| Formula | System | Theory | Remark | Result |
|---|---|---|---|---|
| TiN(111), with a full layer of O in the places of the next N, and H on one O in three | surface Ti atom (bonded to 6 N; 3.6 Å below the surface's top heavy atom; one of 12 alike) | PBEsol ΔSCF on r²SCAN+rVV10 geometries | its lab check passed, but had no case like this; an idealized termination; its calibration, in a metal, may not carry over | BE(Ti 2p3/2) relative to the Fermi edge with single-line experimental calibration 454.66 eV |
| first intermediate in the aqueous cleavage of the Si-O bond of Si(OH)3-OSiH3 (a cluster model of SiO2) by H3PO4 with H3O⁺ | 3 further explicit waters, etchant at 1 mol/L, its parts already together, associative path; at this point: adduct | ωB97M-V/SMD//B3LYP-D4 | - | Wiberg bond index of the Si–O bond to the leaving group 0.70; IAO net charge q(Si) of the central atom 1.89 e; partial charge on the leaving oxygen from intrinsic atomic orbital analysis -1.02 e |